DFT results

| formula | space group | case | functional | remark | result |
|---|---|---|---|---|---|
| monoclinic ZrO$_2$ | P2$_1$/c, monoclinic | N-H pair (N$_{\mathrm{O}}$–H$_{\mathrm{i}}$) | r2SCAN | N_O–H_i(+6) may not be converged; N_O–H_i(+5) may not be converged | (6+/5+) transition level above the valence band -0.02 eV |
| tetragonal SrMoO$_4$ | - | Mo self-interstitial (Mo$_{\mathrm{i}}$) | r2SCAN with HSE06 band edges | further charges may be stable | (4+/3+) transition level above the valence band 1.16 eV; (4+/3+) transition level below the conduction band 4.08 eV; (3+/2+) triple donor level above the valence band 2.15 eV; (3+/2+) triple donor level below the conduction band 3.09 eV; (2+/+) double donor level above the valence band 3.02 eV; (2+/+) double donor level below the conduction band 2.23 eV |
| zincite (ZnO) | - | oxygen divacancy (V$_{\mathrm{O}}$–V$_{\mathrm{O}}$) | r2SCAN | - | (2+/0) transition level above the valence band 0.84 eV |
| Hg4BeSe5 | I-4 | Hg on Se's site | HSE06 | - | (2+/+) double donor level above the valence band 0.62 eV; (2+/+) double donor level below the conduction band 0.00 eV; (+/0) donor level above the valence band 0.62 eV; donor ionization energy (+/0) 0.00 eV |
| AgInGeTe4 | I-4 | Pr on Ag's site | HSE06 | further charges may be stable; 4f levels left out | (2+/+) double donor level above the valence band 0.84 eV; (2+/+) double donor level below the conduction band 0.50 eV |
| trigonal K$_2$GeF$_6$ | - | As substitutional on Ge (As$_{\mathrm{Ge}}$) | r2SCAN with HSE06 band edges | further charges may be stable | (+/-) transition level above the valence band 5.60 eV; (+/-) transition level below the conduction band 3.14 eV |
| alpha-quartz SiO$_2$ | - | Hf-S pair (Hf$_{\mathrm{Si}}$–S$_{\mathrm{O}}$) | r2SCAN | some electrons of Hf_Si–S_O(-2) may be the host's own; the host may rearrange around Hf_Si–S_O(-2) | (0/2-) transition level above the valence band 6.24 eV |
| Na3Cd2AsO6 | C2/m | V on Cd's site | DD-RSH-CAM | further charges may be stable | (3+/2+) triple donor level above the valence band 1.01 eV; (3+/2+) triple donor level below the conduction band 3.56 eV; (2+/+) double donor level above the valence band 1.36 eV; (2+/+) double donor level below the conduction band 3.21 eV |
| Ta$_2$Pd$_3$Se$_8$ (tantalum palladium selenide) | Pbam, orthorhombic | Br substitutional on Se (Br$_{\mathrm{Se}}$), Wyckoff position 4h (0.07, 0.38, 0.5) | DD-RSH-CAM | - | (+/0) donor level above the valence band 0.91 eV; donor ionization energy (+/0) 0.34 eV |
| BiScO$_3$ (bismuth scandium oxide) | R3c, rhombohedral | antisite Bi on the Sc sublattice (Bi$_{\mathrm{Sc}}$) | r2SCAN with HSE06 band edges | further charges may be stable | (2+/0) transition level above the valence band 1.59 eV; (2+/0) transition level below the conduction band 2.69 eV |
| Sr$_3$AlSb$_3$ (strontium aluminum antimonide) | Cmce, orthorhombic | Mg substitutional on Al (Mg$_{\mathrm{Al}}$) | r2SCAN+rVV10 with HSE06 band edges | - | acceptor ionization energy (0/-) 0.03 eV; (0/-) acceptor level below the conduction band 1.00 eV |
| CrO$_3$ (chromium oxide) | Ama2, orthorhombic | Li in an interstitial position (Li$_{\mathrm{i}}$) | r2SCAN+rVV10 with HSE06 band edges | further charges may be stable | (+/0) donor level above the valence band 2.36 eV; donor ionization energy (+/0) 1.05 eV |
| Mg$_2$Al$_2$S$_5$ (magnesium aluminum sulfide) | P$\bar{3}$m1, trigonal | H in an interstitial position (H$_{\mathrm{i}}$) | r2SCAN+rVV10 with HSE06 band edges | - | (+/-) transition level above the valence band 1.35 eV; (+/-) transition level below the conduction band 1.59 eV |
| GeSiS4 | I-4 | interstitial Ge | HSE06 | - | (2+/0) transition level above the valence band 1.99 eV; (2+/0) transition level below the conduction band 1.59 eV; (0/2-) transition level above the valence band 2.81 eV; (0/2-) transition level below the conduction band 0.76 eV |
| BaGa(BO$_3$)F$_2$ | P6$_3$/m, hexagonal | Cl substitutional on O (Cl$_{\mathrm{O}}$) | r2SCAN with HSE06 band edges | - | (+/-) transition level above the valence band 5.74 eV; (+/-) transition level below the conduction band 1.47 eV |
| Zn3SeS2 | Cc | S on Zn's site, site 4a at 0.02 0.41 0.01 | HSE06 | - | (2+/+) double donor level above the valence band 0.05 eV; (2+/+) double donor level below the conduction band 2.93 eV; (+/0) donor level above the valence band 0.60 eV; donor ionization energy (+/0) 2.39 eV; acceptor ionization energy (0/-) 1.82 eV; (0/-) acceptor level below the conduction band 1.16 eV |
| Pb$_5$Zr$_2$Ti$_3$O$_{15}$ (lead zirconium titanium oxide) | Pmm2, orthorhombic | vacancy on the Ti sublattice (V$_{\mathrm{Ti}}$), Wyckoff position 2h (0.5, 0.31, 0.45) | HSE06 | - | (+/0) donor level above the valence band 0.48 eV; donor ionization energy (+/0) 2.88 eV; (0/4-) transition level above the valence band 0.71 eV; (0/4-) transition level below the conduction band 2.65 eV |
| fluorite CaF$_2$ | - | Y-H pair (Y$_{\mathrm{Ca}}$–H$_{\mathrm{i}}$) | r2SCAN | the host may rearrange around Y_Ca–H_i(-1) | acceptor ionization energy (0/-) 7.76 eV |
| α-SnO | P4/nmm | Na on Sn's site next to a vacancy of O | HSE06 | at or just beyond a band edge in HSE06 | (+/-) transition level above the valence band 0.61 eV; (+/-) transition level below the conduction band 0.00 eV |
| anatase TiO2 | I41/amd | Al on Ti's site next to F on O's site | HSE06 | - | (+/0) donor level above the valence band 0.64 eV; donor ionization energy (+/0) 3.01 eV |
| K$_2$AgSb (potassium silver antimonide) | Cmcm, orthorhombic | Te substitutional on Sb (Te$_{\mathrm{Sb}}$) | DD-RSH-CAM | - | (+/0) donor level above the valence band 2.04 eV; donor ionization energy (+/0) 0.05 eV |
| ordered Hf$_{0.5}$Zr$_{0.5}$O$_2$ | P2$_1$, monoclinic | H in an interstitial position (H$_{\mathrm{i}}$) | DD-RSH-CAM | further charges may be stable | (+/-) transition level above the valence band 4.71 eV; (+/-) transition level below the conduction band 2.03 eV |
| Cu2HgIn2S5 | Cm | Hg on In's site, site 2a at 0.79 0 0.81 | r2SCAN with HSE06 band edges | - | acceptor ionization energy (0/-) 0.03 eV; (0/-) acceptor level below the conduction band 0.72 eV |
| YCuW2O8 | P-1 | Co on Cu's site | HSE06 | further charges may be stable | (+/0) donor level above the valence band 1.81 eV; donor ionization energy (+/0) 0.55 eV |